| formula | space group | case | expt. | functional | remark | computed band gap [eV] |
|---|---|---|---|---|---|---|
| Zr2FePd | P4/mmm | spin spiral, turn angle 120° | - | r2SCAN meta-GGA | - | 0.00 |
| Lu3AlO6 | Cmc2_1 | - | - | r2SCAN meta-GGA | - | 4.63 |
| ordered WTiS1.5Te2.5 | P3m1 | - | - | HSE06 hybrid DFT | - | 0.00 |
| Ga4NAs2P | R3m | 2.5 GPa | - | DFT (PBEsol) | - | 0.00 |
| Si2C3 | C2/m | uniaxial [100] strain of +2% | - | B1WC | - | 2.06 |
| silver gallium sulfide | P3m1 | uniaxial [11-20] strain of +3% | unstrained AgGaS2 (phase not stated): band gap 2.7 eV (direct) | HSE06 hybrid DFT | - | 1.52 |
| Ba5Sb2OSe | P4/mmm | - | - | r²SCAN+D4 | - | 0.90 |
| NaBrI6 | R-3m | - | - | WC | - | 0.66 |
| ordered Mg0.5Cd0.5S | P3m1 | -1% biaxial strain parallel to (10-10) | - | B3PW91 | - | 3.36 |
| Ge5S2Se4Te4 | P3m1 | - | - | HSE06+D3(BJ) | - | 0.00 |
| C6H4F8N2O6 | P-1 | 0.5 GPa | - | HSE06+D3 | - | 6.32 |
| Na5CuO2Te | P4/mmm | applied [100]–[001] shear of +3.6% | - | mTASK | - | 3.41 |
| RbCrVCl6 | P-31c | +1.5% biaxial strain parallel to (0001) | - | r²SCANh | - | 1.59 |
| ordered Mg0.5Zn0.5CN2 | R-3m | - | - | evGW0@r²SCAN | - | 5.26 |
| Ag2ZnSiS4 | Pc | at 1.5 GPa | Ag2ZnSiS4 (Pc) at ambient pressure: optical gap 3.28 eV | HSE06 hybrid DFT | - | 3.04 |
| Pu3Sn | P4mm | +1.5% biaxial strain parallel to (100) | - | HSE06 hybrid DFT | - | 0.00 |
| NbGeW2Si2 | Amm2 | - | - | HSE06 hybrid DFT | - | 0.00 |
| Ca2LaPt2PdGa3 | Amm2 | 6 GPa | - | HSE06 hybrid DFT | - | 0.00 |
| YbCo2Ga2 | I4/mmm | - | - | MN12-SX | 4f levels left out | 0.00 |
| C6H9AlF3NO | P2_1/c | - | - | HSE06+D3(BJ) | - | 4.87 |
| Ni3P2 | P-4m2 | - | - | r²SCAN+rVV10 | - | 0.00 |
| Sc2CS | R-3m | - | - | HSE06 hybrid DFT | doubtful | 0.24 |
| V5Co | Cmmm | +0.75% biaxial strain parallel to (001) | - | DFT (PBEsol) | - | 0.00 |
| Na2MgSnSSe3 | Cm | - | - | DFT-LDA | - | 0.81 |
| Mo3InO9 | P6mm | - | - | r²SCAN-L | - | 0.00 |
| Al2Se3S2 | Cm | uniaxial [010] strain of +1% | - | vdW-DF-cx | - | 1.80 |
| CH4N2Se | Pmc21 | - | - | HSE06+D3 | - | 4.04 |
| C24H15BiF6O8S8 | P-1 | - | - | HISS+SOC | - | 0.78 |
| SrNiYTaO6 | F-43m | - | - | B3LYP | - | 3.68 |
| cotunnite hafnium oxide | Pnma | - | HfO2 (phase not stated): band gap 5.8 eV | WC | - | 3.34 |
| ordered SnS0.2SeTe0.8 | P3m1 | -2% biaxial strain parallel to (0001) | - | rev-vdW-DF2 | - | 0.00 |
| Pt2Al | Pnma | - | - | DFT-LDA | - | 0.00 |